DFT results

[DFT-LDA] ZrPt6Ag (space group P4/mmm), neutral platinum on the silver site, supercell size: 32 atoms, reference: pure elements (remark: doubtful: it includes the strain energy of another functional's geometry): ΔE_f = 0.1 eV
[DFT (r2SCAN)] TiCo2P2 (space group P-3m1), iron substitutional on cobalt, dopant: Fe, 25%: density of electronic states g(E) within roughly 0.4 eV on either side of the Fermi level = 0.733 states/eV per atom
[vdW-DF-C09] PdSeO3, 2D sheet: CBM depth below vacuum = 4.4 eV
[DFT (r2SCAN)] CaCuF5 (space group C2/c), yttrium substitutional on calcium, substituted fraction x = 1/4 (remark: not the ground state): a-axis lattice constant = 8.909 Å, b = 6.355 Å, c-axis length = 7.589 Å, average distance from the impurity site to the 7 nearest atoms = 2.240 Å, lattice volume change on a per-atom basis = 0.553 %
[DFT (r2SCAN)] La6AgAuO12 (space group C2/m): average distance d_avg from Ag to the 4 nearest atoms = 2.006 Å
[DFT (PBEsol)] PtNi3GeSi3 (space group R3), antimony substitutional on germanium, substituted fraction x = 1/4 (remark: doubtful: the average over energy may be far from the value at the Fermi level itself, and can even change the other way): density of electronic states g(E) within roughly 0.4 eV on either side of the Fermi level = 0.329 states/eV per atom
[DFT (PBEsol)] FePdAl2 (space group P4/mmm), (110) surface, 4.1 Å film: average nearest-neighbour interatomic distance = 2.461 Å, slab thickness between the outermost nuclei = 2.490 Å, smallest interatomic separation = 2.439 Å
[optB88-vdW] Li2Ba2ZrS5(010) (space group C2/m), slab thickness = 4.0 Å: CBM depth below vacuum = 3.1 eV
[PET-MAD-S 1.6 (machine-learned potential)] LaPd6Te2 (space group I4mm): G_Hill = 20.53 GPa, E_VRH = 57.06 GPa, C11 = 111.3 GPa, C12 = 63.76 GPa, C13 = 75.76 GPa, C33 = 125.6 GPa
[DFT (PBEsol)] AuCu (space group P-3m1), cobalt substitutional on copper, substituted fraction x = 1/18 (remark: doubtful): net μ_spin per cell = 1.181 Bohr magnetons
[DFT-LDA] UCuAs2(100) (space group P4/nmm), slab thickness = 3.9 Å (remark: doubtful: it includes the strain energy of another functional's geometry): specific surface energy = 1.4 J m-2
[r2SCAN+SOC] WPd12 (space group Im-3), neutral Pd vacancy, 26-atom cell: density of electronic states g(E) within roughly 0.4 eV on either side of the Fermi level = 1.029 states/eV per atom
[HSEsol] AuCuSn2(10-10) (space group P-3m1), slab thickness = 7.3 Å: density of electronic states g(E) within roughly 0.2 eV on either side of the Fermi level = 0.435 states/eV per atom
[r2SCAN+SOC] YPd2Sn2 (space group P4/nmm), (100) surface, 6.6 Å film: density of electronic states g(E) within roughly 0.2 eV on either side of the Fermi level = 0.598 states/eV per atom
[DFT (PBEsol)] Ca3MgIn(001) (space group Cmcm), slab thickness = 10.9 Å: work function φ = 3.1 eV
[MACE-MPA-0 (machine-learned potential)] Pd2PtNi5 (space group Cmmm): mean atomic volume = 13 A^3/atom
[BEEF-vdW] CrNi9Cu2 (space group P4/mmm), neutral copper on the nickel site (site 1 of 4), 48 atoms per supercell: density of electronic states g(E) within roughly 0.4 eV on either side of the Fermi level = 1.331 states/eV per atom, spin polarization P close to the Fermi level = -17.63 %, net μ_spin per cell = 19.45 Bohr magnetons, max. atomic spin moment m_s = 1.790 Bohr magnetons
[DFT (PBEsol)] CuGe2P3 (space group Imm2) (remark: without LO-TO splitting): highest phonon wavenumber at q = 0 (without LO–TO splitting) = 394 cm^-1
[hybrid DFT (HSE06)] CaWO4 (space group P2/c): smallest interatomic separation = 1.773 Å
[DFT (PBEsol)] Ti3Co2(110) (space group P4/mmm), slab thickness = 8.3 Å: specific surface energy = 2.0 J m-2
[DFT (PBEsol)] SrLaZn2Si2, (11-20)-oriented film, ca. 8 Å thick, in the ordered crystal's own setting: a-axis lattice constant = 7.292 Å, b = 8.761 Å, average nearest-neighbour interatomic distance = 2.622 Å, vertical distance between the top and bottom atoms = 6.436 Å
[WC] LaNi3Cu2 (space group P6/mmm): density of electronic states g(E) within roughly 0.4 eV on either side of the Fermi level = 0.692 states/eV per atom
[DFT-LDA] pyrochlore Mn2Sb2O7 (remark: not the ground state): density of electronic states g(E) within roughly 0.4 eV on either side of the Fermi level = 0.169 states/eV per atom, spin polarization P close to the Fermi level = 87.91 %, max. atomic spin moment m_s = 4.820 Bohr magnetons
[DFT (r2SCAN)] SrGa2S4 (space group Cccm), K substituting for Sr, 1 in 4: a-axis lattice constant = 6.049 Å, b = 10.59 Å, c-axis length = 10.62 Å, average distance from the impurity site to the 8 nearest atoms = 3.248 Å, lattice volume change on a per-atom basis = 1.774 %
[HSE06+D3(BJ)] VBr2I (space group Cmcm), neutral Br vacancy, 32-atom cell, from the pure elements (remark: doubtful: it includes the strain energy of another functional's geometry): ΔE_f = 2.1 eV
[DFT (PBEsol)] Cs4AgI3 (space group Cmmm), zinc substitutional on silver, substituted fraction x = 1/4: calculated largest energy gap near the Fermi level = 1.753 eV, calculated E_LUMO − E_HOMO = 0.043 eV
[HISS] Ba2Zn3In4Sn (space group P-4m2), neutral Zn vacancy (5-fold site), 30-atom cell: density of electronic states g(E) within roughly 0.4 eV on either side of the Fermi level = 0.345 states/eV per atom
[DFT (r2SCAN)] GeSb2Se2Te2(10-11) (space group R-3m), slab thickness = 3.5 Å: work function φ = 4.9 eV
[r2SCAN+D3(BJ)-ATM+SOC] Rh2PtIn (space group P4/mmm), cadmium substitutional on indium, substituted fraction x = 1/8: substitutional energy = 0.9 eV
[DFT (r2SCAN)] barite-type KBF4(001), slab thickness = 10.5 Å: CBM depth below vacuum = 0.6 eV
[DD-r2SCANH] Ba2TiO4 (space group P21/c): calculated largest energy gap near the Fermi level = 7.041 eV, calculated E_LUMO − E_HOMO = 7.041 eV
[DFT (r2SCAN)] Ta2NbCN2 (space group P3m1), zirconium substitutional on niobium, substituted fraction x = 1/4: density of electronic states g(E) within roughly 0.4 eV on either side of the Fermi level = 0.430 states/eV per atom